First-principles data

Task: estimate the r²SCAN+SOC result for Cu3Ir (11-20) [R-3m] (5.2 Å thick film) (remark: doubtful).
Answer: DOS near E_F (about ±0.2 eV) 0.719 states/eV per atom

Task: estimate the PBEsol result for InAgPtSc (110) [F-43m] (4.7 Å thick film).
Answer: DOS near E_F (about ±0.2 eV) 0.784 states/eV per atom

Q: What does rev-vdW-DF2 give for a (001) film of Ti5O2 (about 8 Å thick, with zirconium in place of the outermost titanium)?
A: The DOS near E_F (about ±0.2 eV) is 0.841 states/eV per atom.

Task: estimate the optPBE-vdW result for Co5Ir4 (110) [I4/mmm] (11.0 Å thick film).
Answer: DOS near E_F (about ±0.2 eV) 1.631 states/eV per atom, spin polarization near E_F -29.33 % and largest local magnetic moment (spin contribution) 1.634 μB

Task: estimate the BEEF-vdW result for Ni4Ru (010) [Immm] (3.5 Å thick film).
Answer: DOS near E_F (about ±0.2 eV) 1.692 states/eV per atom, spin polarization near E_F -38.86 % and largest local magnetic moment (spin contribution) 0.608 μB

Q: What does PBEsol give for SnIn6Au2 (10-10) [P-3m1] (12.1 Å thick film) (remark: doubtful)?
A: The DOS near E_F (about ±0.2 eV) is 0.381 states/eV per atom.

Q: What does r²SCAN give for the (100) surface of Fe2Al [I4/mmm] (4.3 Å film)?
A: The DOS near E_F (about ±0.2 eV) is 0.450 states/eV per atom, the spin polarization near E_F is -6.03 % and the largest local magnetic moment (spin contribution) is 3.022 μB.

Q: What does v2-sregTM give for PtSr2Ba3 (100) [Immm] (8.8 Å thick film)?
A: The DOS near E_F (about ±0.2 eV) is 1.021 states/eV per atom.

Task: estimate the PBEsol result for Bi2Ti3HfP2 (11-20) [P3m1] (3.7 Å thick film).
Answer: DOS near E_F (about ±0.2 eV) 0.751 states/eV per atom

Task: estimate the WC result for CuAg (11-20) [R-3m] (8.3 Å thick film) (remark: doubtful).
Answer: DOS near E_F (about ±0.2 eV) 0.321 states/eV per atom

Task: estimate the SCAN+rVV10 result for a (110) film of Ca3Mg2Al (about 11 Å thick, with La for the outermost Ca).
Answer: DOS near E_F (about ±0.2 eV) 0.829 states/eV per atom

Task: estimate the PBEsol result for GaRh2V (100) [I4/mmm] (5.9 Å thick film).
Answer: DOS near E_F (about ±0.2 eV) 1.133 states/eV per atom, spin polarization near E_F 29.65 % and largest local magnetic moment (spin contribution) 1.266 μB